Simulation summary

Calculations on In2HfSiO7 (Cm) (+1.6% axial strain in the [001] direction) with DD-r2SCANH yield a calculated Eg (direct) of 5.728 eV.
Calculations on Mg5ZnSe3Te3 (P3m1) with DFT-HSE06 yield a calculated Eg (direct) of 2.526 eV and a hole effective mass mh* harmonically averaged over directions of 0.385 m_0.
With r2SCAN+D3(BJ), we obtain for C28H12F4N4O2S2 (P-1) (at p = 2 GPa) a calculated Eg (direct) of 0.403 eV.
With HSE06+D3, we obtain for SnGeSSe3 (P3m1) a calculated Eg (direct) of 1.077 eV.
With SCAN, we obtain for Ag2MgSiO4 (I-4) (at p = 6 GPa) a calculated Eg (direct) of 1.472 eV.
Calculations on La6AgAuO12 (C2/m) (-4.5% biaxial strain in the (001) plane) with DFT-HSE06 yield a calculated Eg (direct) of 2.715 eV, a ΔE vs. the undeformed cell of 55.71 meV/atom and a mean in-plane normal stress in the tension-positive convention of -13.02 GPa.
With DFT-HSE06, we obtain for CaCdMo2O8 (I-4) a calculated Eg (direct) of 4.208 eV and a median optical transition energy E_med of 8.726 eV.
Calculations on K3AlF6 (Fm-3m) (under biaxial strain of +1% in the (001) plane) with DFT-HSE06 yield a calculated Eg (direct) of 8.450 eV, a ΔE vs. the undeformed cell of 0.695 meV/atom and a mean in-plane normal stress in the tension-positive convention of 0.990 GPa.
Calculations on CS2 (Pbcn) (at p = 1.5 GPa) with rVV10 yield a calculated Eg (direct) of 2.403 eV.
Calculations on Bi2Ga2Te3S3 (Pm) (with the lattice vectors of Bi2In2Te3S3) with vdW-DF3-opt1 (remark: doubtful: the gap is so narrow that the bands may be crossed or inverted) yield a calculated Eg (direct) of 0.311 eV.
With B3LYP, we obtain for Na2AgTlF6 (R3) (under biaxial strain of -1% in the (11-20) plane) a calculated Eg (direct) of 3.128 eV.
Calculations on C20H12N4S4 (C2/c) with HSE06+D3(BJ) yield a calculated Eg (direct) of 1.839 eV.